Simulation summary

| crystal | space group | theory | remark | result | measured |
|---|---|---|---|---|---|
| Ta3TiSi4 | #36 | r2SCAN | - | density 9.716 g/cm³; mean distance to the nearest neighbour 2.487 Å; lattice constant a 7.511 Å; lattice constant b 9.944 Å; lattice constant c 6.435 Å; mean distance from Ti to its 7 nearest neighbours 2.626 Å | - |
| Hg3Zn3Se2S2Te2 | #8 | HSE06 | - | density 6.542 g/cm³; mean distance to the nearest neighbour 2.495 Å; lattice constant a 15.64 Å; lattice constant b 4.252 Å; lattice constant c 10.10 Å; β of the conventional cell 105.6 ° | - |
| Ti3Pd2PtIn3 | P-62m | r2SCAN | - | density 9.403 g/cm³; mean distance to the nearest neighbour 2.764 Å; lattice constant a 7.633 Å; lattice constant c 3.136 Å; mean distance from Pd to its 11 nearest neighbours 2.874 Å; mean distance from Pt to its 11 nearest neighbours 2.840 Å | - |
| RhAg5Au3 | Imm2 | r2SCAN | - | density 13.44 g/cm³; mean distance to the nearest neighbour 2.835 Å; lattice constant a 4.121 Å; lattice constant b 8.595 Å; lattice constant c 8.601 Å; mean distance from Au to its 12 nearest neighbours 2.882 Å | - |
| Sr3RuO5 | #71 | PBEsol | - | density 5.721 g/cm³; mean distance to the nearest neighbour 2.177 Å; lattice constant a 3.717 Å; lattice constant b 5.863 Å; lattice constant c 11.83 Å; mean distance from Sr to its 7 nearest neighbours 2.619 Å | - |
| WAlO4 | #164 | HSE06 | - | density 4.878 g/cm³; mean distance to the nearest neighbour 1.863 Å; lattice constant a 5.591 Å; lattice constant c 6.912 Å; mean distance from Al to its 6 nearest neighbours 2.343 Å | WAlO4 (C2/m): density = 7.69 g/cm³ (single crystal) |
| Se4TeO | #5 | rev-vdW-DF2 | - | density 4.928 g/cm³; lattice constant a 9.430 Å; lattice constant b 9.497 Å; β of the conventional cell 93.58 ° | - |
| Mg2In4AlZnSn4 | #23 | r2SCAN | - | density 5.994 g/cm³; mean distance to the nearest neighbour 2.923 Å; lattice constant a 6.485 Å; lattice constant b 6.493 Å; lattice constant c 14.15 Å; mean distance from Zn to its 12 nearest neighbours 3.116 Å | - |
| Sr4Zn4BiAs3F4 | #107 | HSE06 | - | density 5.709 g/cm³; mean distance to the nearest neighbour 2.546 Å; lattice constant a 5.919 Å; lattice constant c 18.62 Å; mean distance from Bi to its 4 nearest neighbours 2.774 Å; mean distance from As to its 4 nearest neighbours 2.586 Å | - |
| PdPtSi2 | #31 | r2SCAN | - | density 9.951 g/cm³; mean distance to the nearest neighbour 2.422 Å; lattice constant a 3.562 Å; lattice constant b 5.575 Å; lattice constant c 6.011 Å; mean distance from Pt to its 10 nearest neighbours 2.667 Å | - |
| VFe2PdPt5 | #42 | r2SCAN | doubtful | density 15.95 g/cm³; mean distance to the nearest neighbour 2.636 Å; lattice constant a 3.881 Å; lattice constant b 11.69 Å; lattice constant c 11.43 Å; mean distance from Pd to its 12 nearest neighbours 2.756 Å | - |
| Ti2TaVN2 | #99 | r2SCAN | - | density 8.247 g/cm³; mean distance to the nearest neighbour 2.014 Å; mean distance from V to its nearest neighbour 1.926 Å; mean distance from Ta to its nearest neighbour 2.093 Å | - |
| RuCo3Cu4Au | #44 | r2SCAN | - | density 10.82 g/cm³; mean distance to the nearest neighbour 2.508 Å; lattice constant a 3.717 Å; lattice constant b 7.701 Å; lattice constant c 7.813 Å; mean distance from Au to its 12 nearest neighbours 2.637 Å | - |
| Ag3Au3Cu | #44 | r2SCAN | - | density 13.96 g/cm³; mean distance to the nearest neighbour 2.797 Å; lattice constant a 2.881 Å; lattice constant b 3.967 Å; lattice constant c 20.36 Å; mean distance from Ag to its 12 nearest neighbours 2.874 Å | - |
| HfZr3Se12 | #8 | HSE06+D3 | - | density 6.029 g/cm³; mean distance to the nearest neighbour 2.523 Å; lattice constant a 10.79 Å; lattice constant b 7.474 Å; lattice constant c 10.44 Å; β of the conventional cell 113.6 ° | - |
| Sr2Pb4Te3Se3 | #12 | HSE06 | - | density 6.831 g/cm³; mean distance to the nearest neighbour 3.156 Å; lattice constant a 23.49 Å; lattice constant b 4.525 Å; lattice constant c 7.879 Å; β of the conventional cell 109.5 ° | - |
| Zr6Co4AgAu | I4/mmm | r2SCAN | - | density 8.770 g/cm³; mean distance to the nearest neighbour 2.753 Å; lattice constant a 4.466 Å; lattice constant c 20.66 Å; mean distance from Au to its 12 nearest neighbours 3.059 Å; mean distance from Ag to its 12 nearest neighbours 3.059 Å | - |
| CuTi2Si2 | #12 | r2SCAN | - | density 5.046 g/cm³; mean distance to the nearest neighbour 2.404 Å; lattice constant a 9.543 Å; lattice constant b 3.701 Å; lattice constant c 9.043 Å; β of the conventional cell 117.4 ° | - |
| YSc2WHf3N8 | #12 | r2SCAN | - | density 9.084 g/cm³; mean distance to the nearest neighbour 2.177 Å; lattice constant a 11.05 Å; lattice constant b 6.319 Å; lattice constant c 6.452 Å; β of the conventional cell 124.9 ° | - |
| Ag8Au2Sn2Bi3Sb | Fmm2 | r2SCAN | - | density 10.81 g/cm³; mean distance to the nearest neighbour 2.989 Å; lattice constant a 8.635 Å; lattice constant b 8.769 Å; lattice constant c 18.20 Å; mean distance from Sb to its 12 nearest neighbours 3.106 Å | - |
| CeY2In3 | #123 | PBEsol | - | density 7.164 g/cm³; mean distance to the nearest neighbour 3.245 Å; mean distance from Ce to its 14 nearest neighbours 3.494 Å | - |
| Zr4O4Te3S | #107 | HSE06+D3 | - | density 6.113 g/cm³; mean distance to the nearest neighbour 2.430 Å; lattice constant a 5.053 Å; lattice constant c 17.96 Å; mean distance from Te to its 12 nearest neighbours 3.339 Å; mean distance from S to its 12 nearest neighbours 3.147 Å | - |
| Ca4BiSb3O14 | #12 | HSE06 | - | density 5.527 g/cm³; mean distance to the nearest neighbour 2.048 Å; lattice constant a 10.55 Å; lattice constant b 10.33 Å; lattice constant c 7.396 Å; β of the conventional cell 134.4 ° | - |
| Ca3PClI2 | #123 | HSE06 | - | density 3.309 g/cm³; mean distance to the nearest neighbour 2.977 Å; lattice constant a 5.955 Å; lattice constant c 6.233 Å; mean distance from I to its 4 nearest neighbours 3.047 Å | - |